DFT results

the gas-phase reaction Mo(MeCp)(CO)(NO) + cyclo[NHSiH2NHSiH2] → MoH(cyclo[NSiH2NHSiH2])(MeCp)(CO)(NO), second reactant: a molecular model of a silazane ring of two Si; surface modeled: silicon nitride by ωB97X-D3(BJ) → H-N distance (broken bond, in the product) 3.52 Å, H-N Mayer bond order (broken bond, in the product) 0.00, Mo-H distance (new bond in the product) 1.69 Å, Mo-H Mayer bond order (new bond in the product) 0.77, Mo-N distance (new bond in the product) 2.07 Å, Mo-N Mayer bond order (new bond in the product) 0.77
formation of SiCl2N(C(CH3)(NCH(CH3)2))(CH(CH3)2)* and Cl* from SiCl3N(C(CH3)(NCH(CH3)2))(CH(CH3)2)* on the CoSi(100) surface terminated by Co and Si atoms by harmonic transition-state theory on RPBE//rev-vdW-DF2 → log10 of the backward rate constant in s⁻¹ (300 °C, per site at unit coverages) -2.5, log10 of the reaction probability per collision from the gas (300 °C) -21.2